monoclinic La<sub>2</sub>PtGe (P2<sub>1</sub>/m, monoclinic) / the RPA on formation and cohesion (on r2SCAN's orbitals) / random-phase-approximation (RPA) formation energy -0.95 eV/atom
orthorhombic Cr<sub>2</sub>CoP<sub>3</sub>(001) slab (Pnma, orthorhombic) / DFT (r2SCAN) / γ<sub>surf</sub> 1.6 J/m2
(ClO2F)(ClO3F) (P212121) / hybrid DFT (HSE06) / calculated electronic band gap 5.5 eV
monoclinic Na<sub>11</sub>BiSn<sub>4</sub>O<sub>16</sub> (P2, monoclinic) / hybrid DFT (HSE06) / calculated electronic band gap 1.7 eV
spinel MgTi2S4 (Fd-3m) / DFT (r2SCAN) (remark: the magnetic order is undecided) / magnetic moment per atom 0.3 Bohr magnetons per atom
hexagonal CrZnP<sub>2</sub> (P6<sub>3</sub>/mmc, hexagonal) / DFT (r2SCAN) / incompressibility 95 GPa
orthorhombic ZrTa<sub>2</sub>O<sub>7</sub> (Ima2, orthorhombic) / r2SCAN+rVV10 / density 7.69 g/cm³ / energy relative to competing phases 46 meV per atom / crystal binding energy relative to isolated atoms 7.55 eV/atom
monoclinic Fe<sub>6</sub>SiB(120) slab (P2<sub>1</sub>/m, monoclinic) / DFT (r2SCAN) / γ<sub>surf</sub> 2.0 J/m2
orthorhombic SrInN (Cmcm, orthorhombic), no spin / DFT (r2SCAN) / density 5.96 g/cm³ / crystal binding energy relative to isolated atoms 3.63 eV/atom / D(E<sub>F</sub>) 0.041 per eV per atom
rhombohedral Rh<sub>7</sub>IrAl<sub>8</sub> (R3m, rhombohedral) / DFT (r2SCAN) / cell volume per atom 14 Å^3/atom
hexagonal RbLiGe<sub>2</sub>Te<sub>3</sub> (P6<sub>3</sub>/m, hexagonal), no spin / r2SCAN+rVV10 / formation energy per atom -0.5 eV/atom
cubic Co<sub>3</sub>RhIn<sub>4</sub>(211) slab (Im-3m, cubic) / DFT (r2SCAN) / γ<sub>surf</sub> 1.3 J/m2
tetragonal PaCo<sub>2</sub> (I4<sub>1</sub>/amd, tetragonal) / DFT (r2SCAN) / density 11.93 g/cm³ / energy relative to competing phases 217 meV per atom / crystal binding energy relative to isolated atoms 5.28 eV/atom / D(E<sub>F</sub>) 0.69 per eV per atom
Ni4Pd3Cu (P4mm) / DFT (r2SCAN) / cell volume per atom 12 Å^3/atom
orthorhombic Cu<sub>2</sub>O(NO<sub>3</sub>)F(010) slab (Fdd2, orthorhombic) / r2SCAN+rVV10 / γ<sub>surf</sub> 0.3 J/m2
monoclinic Bi<sub>2</sub>FePdO<sub>6</sub> (P2<sub>1</sub>/c, monoclinic) / r2SCAN+U+rVV10 / cell volume per atom 12 Å^3/atom
monoclinic Y<sub>2</sub>MoO<sub>5</sub>(O<sub>2</sub>) (P2<sub>1</sub>, monoclinic) / r2SCAN+rVV10 / density 5.36 g/cm³ / energy relative to competing phases 104 meV per atom / crystal binding energy relative to isolated atoms 6.30 eV/atom
Mg4HgO5 (R-3m) / r2SCAN+rVV10 / calculated E<sub>g</sub>^dir 2.51 eV
monoclinic CoPd<sub>2</sub>ZrO<sub>6</sub> (Cm, monoclinic) / r2SCAN+U / density 6.64 g/cm³
monoclinic CaNiN<sub>2</sub> (C2/m, monoclinic) / DFT (r2SCAN) / formation energy per atom -0.5 eV/atom
orthorhombic Re<sub>3</sub>Tc<sub>5</sub>OsGe (Pmn2<sub>1</sub>, orthorhombic) / DFT (r2SCAN) / density 15.23 g/cm³ / energy relative to competing phases 17 meV per atom / crystal binding energy relative to isolated atoms 6.64 eV/atom / D(E<sub>F</sub>) 0.67 per eV per atom
tetragonal HfV<sub>6</sub>Rh (P4/nmm, tetragonal) / DFT (r2SCAN) / formation energy per atom -0.2 eV/atom
GaZr2MoN5 (P-1) / DFT (r2SCAN) / magnetic moment per atom 0.0 Bohr magnetons per atom
cubic Mn<sub>2</sub>Ni<sub>2</sub>SbTe (F-43m, cubic) / DFT (r2SCAN) (remark: with spin-orbit coupling) / energy relative to competing phases 41 meV per atom
Cu6Sn (P3) / DFT (r2SCAN) / cell volume per atom 14 Å^3/atom
Ge3Se7 (P-1) / r2SCAN+rVV10 / calculated E<sub>g</sub>^dir 0.72 eV
hexagonal MnTiN<sub>2</sub> (P6<sub>3</sub>mc, hexagonal) / DFT (r2SCAN) / density 5.10 g/cm³ / energy relative to competing phases 54 meV per atom / crystal binding energy relative to isolated atoms 5.59 eV/atom
cubic NbMnFeAl(210) slab (F-43m, cubic) / DFT (r2SCAN) / γ<sub>surf</sub> 2.2 J/m2
tetragonal BaYZrPdAu (I4/mmm, tetragonal) / DFT (r2SCAN) / density 6.95 g/cm³ / energy relative to competing phases 42 meV per atom / crystal binding energy relative to isolated atoms 4.52 eV/atom / D(E<sub>F</sub>) 0.65 per eV per atom
tetragonal Gd<sub>4</sub>O<sub>5</sub> (I4cm, tetragonal) / r2SCAN+rVV10 / cell volume per atom 17 Å^3/atom
cubic Fe<sub>4</sub>Co<sub>3</sub>Ni (Im-3m, cubic), double counting: fixed, bands: r2scan, kelvin: 600 / r2SCAN+DMFT at 600 K with a fixed double counting / proportion of states on the magnetic ions at the poorer edge of the DMFT band gap, defined as 0 if the gap is absent or set by a broad band 0.00 % / mean long-time local moment on iron in dynamical mean-field theory 2.38 Bohr magnetons
Cs4(OH)I3 (P4mm) / DFT (r2SCAN) / incompressibility 12 GPa